Simulation summary

Within OFR2, CuIr8 (I4/mmm) is found to have a DOS near EF (about ±0.2 eV) of 1.141 states/eV per atom.
The (110) surface of V2Pd3 (I4/mmm) (5.7 Å film) was studied in r2SCAN meta-GGA, where its DOS near EF (about ±0.2 eV) equals 1.108 states/eV per atom.
A film with its surfaces parallel to the (110) planes of ScLa4 (around 8 Å thick, {100} surface in the parent cubic setting, substitutional Lu on the outermost La sites) was studied in HSE06 hybrid DFT, where its DOS near EF (about ±0.2 eV) equals 1.512 states/eV per atom.
The (0 1 0) face of PdRh5Mn6 (Cmmm) (film 12.7 angstroms in thickness) was studied in GGA-PBEsol, where its DOS near EF (about ±0.2 eV) equals 0.882 states/eV per atom, its spin polarization near the Fermi level equals 37.39 % and its maximum atom-resolved spin moment equals 3.874 Bohr magnetons.